First-principles data

RuNiBi2 in P-3m1 by r²SCAN → density of states within about 0.2 eV of the Fermi energy 0.655 states/eV per atom, Fermi-surface average of v_F 5.381 10⁵ m/s
Cs2FCl in R-3m by PET-MAD-S 1.6 (machine-learned potential) (remark: without LO-TO splitting) → ω_max(Γ) 180 cm-1
Ga3AlN2P2 in Cmm2, ε_biax = +3.6% in the (001) plane by MACE-MPA-0 (machine-learned potential) (remark: without LO-TO splitting) → ω_max(Γ) 431 cm-1
SrSnS2 in Pmm2 by GGA-PBEsol → mean atomic volume 25.5 Å3/atom
BaSe in P63/mmc, at 0.5 GPa, started as wurtzite by PBEsol+D3 (remark: doubtful: it includes the strain energy of another functional's geometry) → enthalpy referenced to the rock salt (B1) polymorph 192.6 meV per atom
Au2BiCl in R3m by r²SCAN → ΔH_f 0.05 eV per atom
Mn2PAs in Pmn21, +3% biaxial strain in the (001) plane, other dimensions held by GGA-PBE (remark: doubtful: the average over energy may be far from the value at the Fermi level itself, and can even change the other way) → density of states within about 0.2 eV of the Fermi energy 0.553 states/eV per atom
VNbO4 in Cmmm, under 4 GPa pressure by GGA-PBE → density of states within about 0.2 eV of the Fermi energy 0.561 states/eV per atom, spin polarization near E_F 83.75 %